First-principles data

SrSnO3 (Cmcm) by DFT (PBEsol) (remark: without LO-TO splitting) => highest optical phonon frequency at Γ 653 cm⁻¹
TiZrTaSe₆ (P3m1, #156), +0.75% (0001) biaxial strain by rVV10 (remark: without LO-TO splitting) => highest optical phonon frequency at Γ 272 cm⁻¹
InGa₂N₃ (I-4m2, #119) by PET-OMat-S (machine-learned potential) (remark: without LO-TO splitting) => highest optical phonon frequency at Γ 617 cm⁻¹
Mo₃Cr (Immm, #71) by SevenNet-0 (machine-learned potential) (remark: without LO-TO splitting) => highest optical phonon frequency at Γ 213 cm⁻¹
LiCdPTe₄ (I-4, #82), -2.4% [110] uniaxial strain by DFT (PBEsol) (remark: without LO-TO splitting) => highest optical phonon frequency at Γ 354 cm⁻¹
ScGaO3 (R32) by r2SCAN meta-GGA (remark: without LO-TO splitting) => highest optical phonon frequency at Γ 665 cm⁻¹
WTiSe3Te (P3m1), -3% biaxial strain in the (0001) plane by rVV10 (remark: without LO-TO splitting) => highest optical phonon frequency at Γ 324 cm⁻¹
YNaSTe (R3m, #160) by DFT (PBEsol) (remark: without LO-TO splitting) => highest optical phonon frequency at Γ 250 cm⁻¹
InGa₅P₃As₃ (P3m1, #156) by PET-MAD-S 1.6 (machine-learned potential) (remark: without LO-TO splitting) => highest optical phonon frequency at Γ 361 cm⁻¹
TaIrAl (I4mm, #107) by PET-OMat-S (machine-learned potential) (remark: without LO-TO splitting) => highest optical phonon frequency at Γ 342 cm⁻¹
Ni₂B (I4/mcm, #140), ε_biax = +2% in the (001) plane, all other strains zero by HSE06 hybrid DFT (remark: without LO-TO splitting) => highest optical phonon frequency at Γ 409 cm⁻¹
Sc₆CoNi₃Zn₂ (I4mm, #107), ε_biax = +1.6% in the (001) plane, all other strains zero by DFT (PBEsol) (remark: without LO-TO splitting) => highest optical phonon frequency at Γ 270 cm⁻¹
Ba₆S₅Te (C2/m, #12) by SevenNet-0 (machine-learned potential) (remark: without LO-TO splitting) => highest optical phonon frequency at Γ 208 cm⁻¹
RuCu₂Ti (F-43m, #216) by PET-OMat-S (machine-learned potential) (remark: without LO-TO splitting) => highest optical phonon frequency at Γ 223 cm⁻¹
In₃Ga₄NAs₆ (Cm, #8) by DFT (PBEsol) (remark: without LO-TO splitting) => highest optical phonon frequency at Γ 532 cm⁻¹
Cd₂Mg₄SOTe₄ (C2, #5) by SevenNet-0+D3(BJ) (machine-learned potential) (remark: without LO-TO splitting) => highest optical phonon frequency at Γ 470 cm⁻¹
Sr₂CdSe₃ (Immm, #71) by r2SCAN meta-GGA (remark: without LO-TO splitting) => highest optical phonon frequency at Γ 167 cm⁻¹
TiS (P63/mmc), -3.6% uniaxial strain along [1-100], other dimensions held by r2SCAN meta-GGA (remark: without LO-TO splitting) => highest optical phonon frequency at Γ 364 cm⁻¹
SnCdS₂ (P-3m1, #164), using the SnHgS₂ cell parameters by DFT (PBEsol) (remark: without LO-TO splitting) => highest optical phonon frequency at Γ 326 cm⁻¹
AlSe (R-3m, #166), using the AlTe cell parameters by PET-OMAD-S+D3(BJ) (machine-learned potential) (remark: without LO-TO splitting) => highest optical phonon frequency at Γ 426 cm⁻¹
AuAg2In (I4/mmm) by MACE-MPA-0 (machine-learned potential) (remark: without LO-TO splitting) => highest optical phonon frequency at Γ 132 cm⁻¹
IrSn₂ (Fm-3m, #225) by SevenNet-0 (machine-learned potential) (remark: without LO-TO splitting) => highest optical phonon frequency at Γ 128 cm⁻¹
CoPd₂Si₆ (P-3m1, #164) by DFT (PBEsol) (remark: without LO-TO splitting) => highest optical phonon frequency at Γ 386 cm⁻¹
Pt₂AuCu₃ (P4/mmm, #123) by DFT (PBEsol) (remark: without LO-TO splitting) => highest optical phonon frequency at Γ 214 cm⁻¹
Mg₂BN₂I (C2/c, #15) by r2SCAN meta-GGA (remark: without LO-TO splitting) => highest optical phonon frequency at Γ 1720 cm⁻¹
Mg2Cd3SSe4 (R3m), -0.75% biaxial strain in the (0001) plane by DFT (PBEsol) (remark: without LO-TO splitting) => highest optical phonon frequency at Γ 323 cm⁻¹
HgZn2Te3 (P3m1), +3.6% shear strain between [1-100] and [11-20] by r2SCAN meta-GGA (remark: without LO-TO splitting) => highest optical phonon frequency at Γ 184 cm⁻¹
Cu₃Sc₃SiSe₈ (P-4, #81) by r2SCAN meta-GGA (remark: without LO-TO splitting) => highest optical phonon frequency at Γ 407 cm⁻¹
ScZrW4 (F-43m), -1.5% biaxial strain in the (111) plane by HSE06 hybrid DFT (remark: without LO-TO splitting) => highest optical phonon frequency at Γ 263 cm⁻¹
Nb2V2CN3 (P3m1) by DFT (PBEsol) (remark: without LO-TO splitting) => highest optical phonon frequency at Γ 679 cm⁻¹
Na₂AuPO₄ (I-42m, #121), using the Na₂AgPO₄ cell parameters by r2SCAN meta-GGA (remark: without LO-TO splitting) => highest optical phonon frequency at Γ 985 cm⁻¹
ZnGa2SiAs4 (I-42m) by PET-OMAD-S (machine-learned potential) (remark: without LO-TO splitting) => highest optical phonon frequency at Γ 376 cm⁻¹